Calculations on Ti2NF2I (space group Pmmm) with DFT (PBEsol) yield an energy of formation of -2.09 eV per atom.